Formula	Space group	System	Theory	Remark	Result
cubic IrPdHf2	Fm-3m	at the lattice parameters of Hf2MnIr	DFT (r2SCAN)	doubtful	average vF 5.396 10⁵ m/s
HfAgGa2	P4/mmm	on the lattice of NbAgGa2	SCAN	doubtful	average vF 7.658 10⁵ m/s
rhombohedral LaLuO2	R-3m	-	DFT (PBEsol)	doubtful	average vF 4.670 10⁵ m/s
monoclinic RuMo	P21/m	-	HSE12s+SOC	doubtful	average vF 4.922 10⁵ m/s
orthorhombic Al3Ti	Pmmm	-	rev-vdW-DF2	doubtful	average vF 3.848 10⁵ m/s
In	I4/mmm	-	rSCAN	-	average vF 15.97 10⁵ m/s
tetragonal InMg2	I4/mmm	-	AM05	-	average vF 11.42 10⁵ m/s
B2 PdMn	-	+2% biaxial strain parallel to (110), zero out-of-plane strain	DFT (PBEsol)	not the ground state; doubtful	average vF 5.013 10⁵ m/s
orthorhombic AlIrMoW	Pmmm	-	DFT (PBEsol)	doubtful	average vF 3.774 10⁵ m/s
tetragonal GaGe	P4/nmm	-	hybrid DFT (HSE06)	doubtful	average vF 12.25 10⁵ m/s
tetragonal TiHf2Hg	P4/mmm	-	DFT-LDA	-	average vF 2.960 10⁵ m/s
cubic CuAg	Pm-3m	at the lattice parameters of PdCu	DFT (r2SCAN)	doubtful	average vF 11.48 10⁵ m/s
tetragonal PdCa2	I4/mmm	-	TM	-	average vF 4.742 10⁵ m/s
Ca2Cu	I4/mmm	-	DFT (r2SCAN)	-	average vF 4.489 10⁵ m/s; orientationally averaged unscreened plasma frequency 4.854 eV; Drude ħω_p (ab-plane component) 4.819 eV; intraband plasma energy for polarisation parallel to the c axis 4.924 eV; direction-averaged ρλ 13.07 10⁻¹⁶ Ω m²; resistivity–mean free path product in the basal plane 12.90 10⁻¹⁶ Ω m²
rhombohedral LaBr2	R3m	-	optB88-vdW	-	average vF 1.003 10⁵ m/s
tetragonal AgPtIn2	P4/mmm	-	LDA (VWN)	doubtful	average vF 9.183 10⁵ m/s
tetragonal AuVTi2	P4/mmm	-	mBEEF	-	average vF 3.299 10⁵ m/s
tetragonal MgIn	P4/mmm	-	DFT (r2SCAN)	doubtful	average vF 12.99 10⁵ m/s
hexagonal ZrWGe2	P-6m2	at the lattice parameters of WTiGe2	vdW-DF3-opt2	-	average vF 3.906 10⁵ m/s
CaPtLi2	P4/mmm	on the lattice of CaPtAu2	rev-vdW-DF2	doubtful	average vF 5.096 10⁵ m/s
L12 TiPd3	Pm-3m	+1.5% biaxial strain in the (111) plane, other dimensions held	r2SCAN+rVV10	-	average vF 2.203 10⁵ m/s; strain-induced change in total energy 9.325 meV/atom; mean in-plane stress σ∥ (positive = tensile) 6.766 GPa
tetragonal CdLa2Ba	P4mm	-	r2SCAN+SOC	doubtful	average vF 2.361 10⁵ m/s
Au2InSn	R3m	-	HSE03	doubtful	average vF 11.37 10⁵ m/s
tetragonal Au3Ni	I4/mmm	-	WC	doubtful	average vF 5.196 10⁵ m/s
hexagonal BaSbSi	P-6m2	at the lattice parameters of BaGeSi	vdW-DF3-opt2	doubtful	average vF 7.020 10⁵ m/s
orthorhombic InAuNiPd	Pmmm	-2% equibiaxial strain in (001)	rev-vdW-DF2	doubtful	average vF 4.200 10⁵ m/s
tetragonal NiMoTi2	P4/mmm	-	DFT (PBEsol)	doubtful	average vF 2.844 10⁵ m/s
zinc-blende CuO	-	+2.4% [110] uniaxial strain, lateral dimensions fixed	hybrid DFT (HSE06)	-	average vF 3.879 10⁵ m/s
hexagonal close-packed Sn	-	-	HISS	doubtful	average vF 15.29 10⁵ m/s
tetragonal AgVSi2	P4/mmm	-	DFT (PBEsol)	doubtful	average vF 3.388 10⁵ m/s
tetragonal AlMn2Ge	I4mm	uniaxially strained by -1% along [110]	optPBE-vdW	-	average vF 1.914 10⁵ m/s; strain-induced change in total energy 1.008 meV/atom; uniaxial tensile stress (negative in compression) -2.278 GPa
rhombohedral AgNi2Ru	R-3m	at the lattice parameters of CoNi2Ag	DFT (PBEsol)	doubtful	average vF 3.272 10⁵ m/s